First-principles data

Formula, Space group, System, Functional, Remark, Surface energy [J/m^2]
Y16Al15TiO48, P-1, (10-1) surface, DFT-r2SCAN, -, 1.65
Au3HfTe4, C2/m, (100) slab, DFT-r2SCAN, -, 0.03
Sr2ScIrO6, C2/m, (111) slab, DFT-r2SCAN, -, 1.46
AgAu, R-3m, (02-21) slab, DFT-r2SCAN, -, 0.99
Sc5Te2, Cmcm, (010) slab, DFT-r2SCAN, -, 0.94
Pb5Te7, C2/m, (110) slab, r²SCAN+rVV10, perhaps lowered by a distortion, 0.19
NiFeS4, P21/c, (001) slab, DFT-r2SCAN, -, 0.79
AgZnAl2, R3m, (0001) slab, DFT-r2SCAN, -, 0.96
WRh3, P63/mmc, (0001) slab, DFT-r2SCAN, -, 2.60
Mg2Pd5Te, Pbam, (201) surface, DFT-r2SCAN, -, 0.94
Mg6Cu2In, P-62m, (0001) slab, DFT-r2SCAN, perhaps lowered by a distortion, 0.70
FeAl2O4, Fd-3m, (311) surface, DFT-r2SCAN, may be polar, 1.61